Calculated properties

Crystal & Symmetry & Method & Result & measured \\
\hline
Ba2Cu(PO4)2 & C2/m & r2SCAN+U & maximum sphere-projected spin moment 0.72 Bohr magnetons & - \\
Zr3Co2Zn3 & P-62m & r2SCAN & maximum sphere-projected spin moment 0.91 Bohr magnetons; splitting between spin-up and spin-down bands averaged over the top 1 eV of filled states 0.022 eV; average spin splitting in the lowest 1 eV of unoccupied states 0.016 eV; maximum current spin polarization 0.0 %; total energy of the lowest non-AM ordering minus that of the lowest AM ordering 4.5 meV per magnetic atom & - \\
Y2CoP & Amm2 & r2SCAN & maximum sphere-projected spin moment 1.45 Bohr magnetons & - \\
ScMoF6 & Fm-3m & r2SCAN+U & maximum sphere-projected spin moment 1.75 Bohr magnetons & - \\
VCr2 & Cmcm & r2SCAN & maximum sphere-projected spin moment 2.22 Bohr magnetons & - \\
C12H16CoN2O8 & Imm2 & r2SCAN+rVV10 & maximum sphere-projected spin moment 2.62 Bohr magnetons & - \\
Ba2Ni(OH)6 & P21/c & r2SCAN+U & maximum sphere-projected spin moment 1.71 Bohr magnetons; splitting between spin-up and spin-down bands averaged over the top 1 eV of filled states 0.010 eV; average spin splitting in the lowest 1 eV of unoccupied states 0.020 eV; total energy of the lowest non-AM ordering minus that of the lowest AM ordering 0.3 meV per magnetic atom & - \\
LiMnF5 & Pmmn & r2SCAN+U & maximum sphere-projected spin moment 2.43 Bohr magnetons & - \\
Y2FeRhGa4 & Amm2 & r2SCAN & maximum sphere-projected spin moment 2.75 Bohr magnetons & - \\
VPt14Zn & P4/mmm & r2SCAN & maximum sphere-projected spin moment 1.07 Bohr magnetons & - \\
infinite-layer barium cuprate & - & r2SCAN+U & maximum sphere-projected spin moment 0.52 Bohr magnetons & - \\
VRh & Cmmm & r2SCAN & maximum sphere-projected spin moment 0.81 Bohr magnetons & - \\
Ba4UTi3O12 & I4/mmm & r2SCAN+U & maximum sphere-projected spin moment 0.88 Bohr magnetons & - \\
PtVTe4 & P2/m & r2SCAN+rVV10 & maximum sphere-projected spin moment 1.90 Bohr magnetons & - \\
C26H20Mn2N4O12P2 & P-1 & r2SCAN+rVV10 & maximum sphere-projected spin moment 4.17 Bohr magnetons & - \\
FeInGaO4 & Imma & r2SCAN+U & maximum sphere-projected spin moment 3.50 Bohr magnetons; total energy of the lowest non-AM ordering minus that of the lowest AM ordering -4.4 meV per magnetic atom & - \\
Na3UTi2S6 & C2/m & r2SCAN & maximum sphere-projected spin moment 2.10 Bohr magnetons & - \\
manganese(III) sulfide & R-3 & r2SCAN & maximum sphere-projected spin moment 4.05 Bohr magnetons & - \\
MnZn2 & P-62m & r2SCAN & maximum sphere-projected spin moment 3.77 Bohr magnetons & - \\
Hf2Co2Al & Immm & r2SCAN & maximum sphere-projected spin moment 0.36 Bohr magnetons & - \\
Y2FePtC & P4/mmm & r2SCAN & maximum sphere-projected spin moment 1.99 Bohr magnetons & - \\
Ag2Cu2AsO6 & C2/m & r2SCAN+U & maximum sphere-projected spin moment 0.70 Bohr magnetons & - \\
TlCuSbBr6 & C2 & r2SCAN+U+rVV10 & maximum sphere-projected spin moment 0.46 Bohr magnetons & - \\
Fr2NaMoBr6 & Fm-3m & r2SCAN+U+rVV10 & maximum sphere-projected spin moment 2.31 Bohr magnetons & - \\
NpO(AsO4) & C2/c & r2SCAN & maximum sphere-projected spin moment 1.80 Bohr magnetons; total energy of the lowest non-AM ordering minus that of the lowest AM ordering -1.1 meV per magnetic atom & - \\
TiMoCo6 & Pmm2 & r2SCAN & maximum sphere-projected spin moment 1.72 Bohr magnetons & - \\
Zr4MnN2 & Cmcm & r2SCAN & maximum sphere-projected spin moment 3.07 Bohr magnetons & - \\
KMnSbI6 & P312 & r2SCAN+U+rVV10 & maximum sphere-projected spin moment 4.62 Bohr magnetons & - \\
orthorhombic La2CoO4 & Cmce & r2SCAN+U & maximum sphere-projected spin moment 2.48 Bohr magnetons; splitting between spin-up and spin-down bands averaged over the top 1 eV of filled states 0.006 eV; average spin splitting in the lowest 1 eV of unoccupied states 0.006 eV; total energy of the lowest non-AM ordering minus that of the lowest AM ordering -0.1 meV per magnetic atom & ordered moment = 2.9 μB (for Co) \\
Zr2MnIr3Si4 & P-4m2 & r2SCAN & maximum sphere-projected spin moment 3.13 Bohr magnetons & - \\
Na3UGe2Te6 & C2/m & r2SCAN+rVV10 & maximum sphere-projected spin moment 1.71 Bohr magnetons & - \\
RbNa2ZrF8 & P2/m & r2SCAN & maximum sphere-projected spin moment 0.48 Bohr magnetons & - \\